DFT results

Formula, Case, Theory, Remark, D(0 K) [eV]
gas-phase dissociation WCl5(SMe)⁻ → WCl4(SMe) + Cl⁻, -, ωB97M-V//ωB97X-D3(BJ), not checked against measurements; far from the other functionals, 2.25
reaction TaFCl4⁺(g) → TaCl4⁺(g) + F(g), -, ωB97M-V//ωB97X-D3(BJ), not checked against measurements, 2.04
gas-phase dissociation Ti(SiH3)(OMe)3⁺ (rearranged) → Ti(SiH3)(OMe)2 + OCH3⁺ (rearranged), -, ωB97M-V//ωB97X-D3(BJ), not checked against measurements, 5.22
gas-phase dissociation AlMe(OiPr)⁻ → Al(OiPr) + CH3⁻, -, ωB97M-V//ωB97X-D3(BJ), not checked against measurements, 2.39
MoOCl⁺ → O⁺ + MoCl in the gas phase, -, ωB97M-V//ωB97X-D3(BJ), not checked against measurements, 11.58
the gas-phase dissociation Cu(CO)⁺ → Cu + CO⁺, -, ωB97M-V//ωB97X-D3(BJ), not checked against measurements, 8.11
the gas-phase dissociation AsHBr2⁺ → AsBr2 + H⁺, -, ωB97M-V//ωB97X-D3(BJ), not checked against measurements, 6.52
the gas-phase dissociation SiF3(acac)⁺ (rearranged) → SiF2(acac) + F⁺, acac: acetylacetonato, ωB97M-V//ωB97X-D3(BJ), not checked against measurements, 13.12